Simulation summary

compound & symmetry & system & theory & result & experiment \\
\hline
rhombohedral silver niobate & R-3 & - & PBEsol & computed band gap 2.15 eV & AgNbO3 (phase not stated): band gap = 2.8 eV (approximate) \\
InAl2GaO6 & R3 & - & PBE & Debye temperature from elastic constants 655.9 K & - \\
Cs4HFI2 & Cmmm & - & PBE & ΔE$_{f}$ -1.47 eV per atom & - \\
orthorhombic HfTiN & Cmmm & (010) facet, slab thickness = 7.5 Å & AM05 & electron work function 3.00 eV & - \\